{"formula": "SrHOF", "sg": "P63mc", "case": "shear strain of +3% between the [1-100] and [11-20] directions", "xc": "DFT-HSE06", "computed smallest direct gap [eV]": 6.605, "energy relative to the unstrained cell [meV/atom]": 0.820, "shear stress [GPa]": 0.641}
{"formula": "Mg3Hg2S4Se", "sg": "R3m", "xc": "mBJ", "computed smallest direct gap [eV]": 1.517}
{"formula": "MgCa5Te5S", "sg": "Cm", "case": "+0.75% biaxial strain parallel to (100)", "xc": "DFT-HSE06", "computed smallest direct gap [eV]": 2.857, "hole mass (harmonic mean over directions) [m_e]": 0.407, "energy relative to the unstrained cell [meV/atom]": 0.746, "mean in-plane stress, positive in tension [GPa]": 0.564}
{"formula": "BaIn2CaCl6", "sg": "R3", "case": "lattice parameters set to CaIn2PbCl6 values", "xc": "DFT-PBEsol", "computed smallest direct gap [eV]": 3.466}
{"formula": "InBi2S4Cl", "sg": "C2/m", "xc": "DFT-HSE06", "computed smallest direct gap [eV]": 2.531}
{"formula": "CdPb3SeTe3", "sg": "Cm", "case": "+2% biaxial strain parallel to (001)", "xc": "DFT-HSE06", "computed smallest direct gap [eV]": 1.288}
{"formula": "Sn3CdPb2S6", "sg": "C2/m", "xc": "DFT-PBEsol", "computed smallest direct gap [eV]": 0.266}
{"formula": "Ga3AlP2As2", "sg": "Cm", "xc": "HSE06@PBE", "computed smallest direct gap [eV]": 2.073}